First-principles data

When the reaction O-Co(C5H5)* + NH3 → O-Co(NH2)* + CpH (co-reactant's ligand exchange; following O-H* + CoCp2 → O-Co(C5H5)* + CpH; the grafted Co is bonded to one O and one OH of the surface) on α-cristobalite SiO2(101) terminated by 4.9 non-geminal single silanol groups per nm² (1.63 nm² supercell) is calculated with HSE06-D3(BJ)//r2SCAN+rVV10 (remark: r2SCAN+rVV10 missed its lab check on barriers; a spin crossing wasn't calculated; its electronic state is in doubt; the reference surface isn't in its lowest form), the ΔE_TS with reactants at infinite separation as reference is 0.69 eV.